## Sr2Ca4SeTe5 (space group C2/m), +2% uniaxial strain along [010]
HSE12s results
theoretical band gap: 2.3 eV

## Ni6InGaN (space group P42/mmc)
SCAN+rVV10 results
theoretical band gap: 0.0 eV

## LaYFe2CSi2 (space group Cm), +1.2% uniaxial strain along [010]
HSE06 results
theoretical band gap: 0.0 eV

## CO2 (space group P42/mnm)
DD-RSH-CAM results
theoretical band gap: 12.2 eV